According to RPBE//r2SCAN+rVV10, the reaction Mo(cht)(CO)3 → Mo(cht)(CO)2* + CO* (Mo(cht)(CO)3 = tricarbonyl(cycloheptatriene)molybdenum) on clean (110) surface of tungsten (simulation cell cross-section 1.13 nm²) (remark: r2SCAN+rVV10 missed its lab check on barriers) has an energy of the transition state with respect to the separated reactants of -2.33 eV. At the optB88-vdW//r2SCAN+rVV10 level, the reaction Ru(EtCp)2 → C14H17Ru* + H* (by C-H scission; Ru(EtCp)2 = bis(ethylcyclopentadienyl)ruthenium) at a full inhibitor layer of ethanol (bound by EtOH → C2H5O* + ½ H2; 5.7 per nm²), less one molecule per cell, on bare Ru(0001) (1.57 nm² cell) (remark: not checked against measurements; an unconfirmed saddle; the inhibitors move aside, over an unknown barrier) shows an energy of the transition state with respect to the separated reactants of 0.35 eV, a transition-state energy relative to the adsorbed state of 1.22 eV and a shift of the transition-state energy by the inhibitor, inhibited less uninhibited surface, each at its best site of 2.02 eV. According to HSE06-D3(BJ)//r2SCAN+rVV10, the etch step (*O)2ZrF2 + HF(g) + H2O(g) → (*O)ZrF3···*OH + H2O(g) (HF adding across the Zr-O back bond, with H2O as the proton's relay; once the site has reacted with 1 HF; Zr in place of the reacting Si atom; the site also has a dative bond to *OH) on α-cristobalite SiO₂(101) at a single-silanol coverage of 4.9 groups/nm² (supercell cross-section 1.63 nm²) (remark: r2SCAN+rVV10 missed its lab check on barriers) has an energy of the transition state with respect to the infinitely separated reactants of -1.44 eV. At the rev-vdW-DF2//r2SCAN+rVV10 level, the reaction [C2H5O]* + Mo(cht)(CO)3 → [C2H5O]Mo(cht)(CO)2* + CO (Mo(cht)(CO)3 = tricarbonyl(cycloheptatriene)molybdenum) at a full inhibitor layer of ethanol (bound by EtOH + OH* → C2H5O* + H2O; 5.4 per nm²) on a-Al₂O₃ with a surface OH coverage of 7.2 per nm² (simulation cell cross-section 1.11 nm²) (remark: not checked against measurements; a spectator ligand has slipped on or left its metal; an unconfirmed saddle; one patch of a glass that a learned potential made; the slab has a lower form) shows an energy of the transition state with respect to the separated reactants of 2.07 eV and a transition-state energy relative to the adsorbed state of 2.63 eV. At the r2SCAN+rVV10 level, the reaction MoOF4 → MoOF3* + F* (opening one of the surface's Si-N bonds) on amorphous Si₃N₄ with surface densities of 4.3 NH₂ and 4.3 NH per nm² (simulation cell cross-section 1.16 nm²) (remark: this method missed its lab check on barriers; its edge-sharing tetrahedra may be unusually reactive; one patch of a glass that a learned potential made; the slab has a lower form) shows an energy of the transition state with respect to the separated reactants of -0.79 eV. At the r2SCAN+rVV10 level, the reaction Ru(chd)(CO)3 → Ru(chd)(CO)2* + CO* (Ru(chd)(CO)3 = tricarbonyl(1,3-cyclohexadiene)ruthenium) at a full inhibitor layer of acetic acid (bound by AcOH → C2H3O2* + ½ H2; 5.6 per nm²) on pristine TiN(100) (simulation cell cross-section 1.78 nm²) (remark: not checked against measurements; from a constrained structure, not a true saddle) shows an energy of the transition state with respect to the separated reactants of 3.16 eV and a shift of the transition-state energy by the inhibitor, inhibited less uninhibited surface, each at its best site of 4.09 eV. At the HSE06-D3(BJ)//r2SCAN+rVV10 level, the reaction Hf(NMe2)4 → HfC8H24N4(H)* (in which the surface's O-H bond parts, with what it took from the surface in brackets; Hf(NMe2)4 = tetrakis(dimethylamido)hafnium) at a full inhibitor layer of (diethylamino)trimethylsilane (bound by SiMe3(NEt2) + H* → SiC3H9* + C4H11N; 2.5 per nm²), less one molecule per cell, on a-HfO₂ with a surface OH coverage of 6.7 per nm² (simulation cell cross-section 1.19 nm²) (remark: not checked against measurements; one patch of a glass that a learned potential made) shows an energy of the transition state with respect to the separated reactants of -0.80 eV, a transition-state energy relative to the adsorbed state of 0.45 eV and a shift of the transition-state energy by the inhibitor, inhibited less uninhibited surface, each at its best site of 1.68 eV.